Computed values

HSE06+D3 gives a sheet of InRhBr6 (C2) (1 layer) an average electron effective mass of 2.69 mₑ.

mTASK gives tetragonal Tl$_2$BeGeTe$_4$ (I$\bar{4}$2m, tetragonal) an average electron effective mass of 0.64 mₑ.

LAK gives trigonal ordered Al$_{0.5}$Ga$_{0.5}$SiO$_3$ (P31m, trigonal) an average electron effective mass of 1.06 mₑ.

HSE06 predicts that rhombohedral PtSrO$_3$ (R$\bar{3}$, rhombohedral) has an average electron effective mass of 3.06 mₑ.

PBEsol gives rhombohedral Al$_2$Ga$_4$PAs$_5$ (R3, rhombohedral) an average electron effective mass of 0.08 mₑ.

PBEsol predicts that Rb8SeSTe2 (P2/m) has an average electron effective mass of 0.31 mₑ.

HSE06 predicts that orthorhombic AgInBaSSe$_2$ (Cmcm, orthorhombic) has an average electron effective mass of 0.15 mₑ.

SCAN+rVV10 predicts that rhombohedral ordered Ga$_{0.4}$Al$_{0.6}$P$_{0.2}$As$_{0.8}$ (R3m, rhombohedral) has an average electron effective mass of 0.14 mₑ.